Sc₂Zr₂Si₃GeAs₄ (space group Fmm2, no. 42) was studied in LDA (remark: doubtful: it includes the strain energy of another functional's geometry), where its formation energy referenced to the P4mm phases of ScZrGe₂As₂ and ScZrSi₂As₂ equals 3.003 meV per atom.